DFT results

| formula | space group | system | theory | remark | specific surface energy [J m-2] |
|---|---|---|---|---|---|
| sodium hydride (001) surface | Fm$\bar{3}$m, no. 225 | 14.3 Å thin film | LDA | - | 0.29 |
| MnRuCoSn (110) surface | F$\bar{4}$3m, no. 216 | 6.4 Å thin film | PBEsol | - | 1.93 |
| CeGa2 | P6/mmm | (11-20) surface, 4.2 Å film | vdW-DF2 | doubtful: it includes the strain energy of another functional's geometry | 0.82 |
| Si$_{5}$C$_{3}$ (11$\bar{2}$0) surface | P3m1, no. 156 | 6.3 Å thin film | MACE-MPA-0 (machine-learned potential) | - | 1.58 |
| RhSn$_{4}$ (110) surface | I4$_{1}$/acd, no. 142 | 6.6 Å thin film | PET-OMAD-S (machine-learned potential) | - | 0.78 |
| Zr2Ti2C3 | C2/m | (010) surface, 6.5 Å film | vdW-DF3-opt1 | doubtful: it includes the strain energy of another functional's geometry | 3.16 |
| TiTaW2 | Imm2 | (010) surface, 6.8 Å film | HSE06 | doubtful: it includes the strain energy of another functional's geometry | 3.01 |
| CuAlSe2 | P42/m | (101) surface, 12.5 Å film | PBEsol+D3(BJ) | doubtful: it includes the strain energy of another functional's geometry | 0.58 |
| CrMnSb2O8 | Cmmm | (010) surface, 9.9 Å film | PBEsol | not the ground state | 0.57 |
| Pt$_{8}$Ni (100) surface | I4/mmm, no. 139 | 16.5 Å thin film | PBEsol | - | 2.40 |
| Ca$_{3}$Cu$_{2}$Al$_{7}$ (100) surface | C2/m, no. 12 | 4.5 Å thin film | SG4 | doubtful: it includes the strain energy of another functional's geometry | 1.17 |
| ordered SnAs$_{0.8}$P$_{0.2}$ (110) surface | I4/mmm, no. 139 | 11.3 Å thin film | PBEsol | - | 0.41 |
| FeCo$_{3}$Ni$_{3}$ (11$\bar{2}$0) surface | R3m, no. 160 | 3.7 Å thin film | optPBE-vdW | doubtful: it includes the strain energy of another functional's geometry | 2.39 |
| CaLaPd$_{2}$As$_{2}$ (11$\bar{2}$0) surface | P$\bar{3}$m1, no. 164 | 4.3 Å thin film | HSE06 | doubtful: it includes the strain energy of another functional's geometry | 1.14 |
| BaZnAl2 | R-3m | (11-20) surface, 4.3 Å film | AM05 | doubtful: it includes the strain energy of another functional's geometry | 0.84 |
| PtIn$_{5}$ (100) surface | P2$_{1}$/m, no. 11 | 12.5 Å thin film | PBEsol | - | 0.65 |